DFT results

[r2SCAN+rVV10] F/a-SiO2 at 4.1 F atoms nm⁻², C atom (bonded to H, C and N; one of 2 alike) of intact adsorbed 1,3-dimethylimidazol-2-ylidene, coverage 0.69 per nm² (remark: one small patch, and a learned potential made the glass; the surface is metastable, as it has a lower form): r(C-H) = 1.08 Å, C–C bond length = 1.35 Å, r(C-N) = 1.37 Å, vertical distance above the highest heavy atom of the adsorbate-free surface = 0.0 Å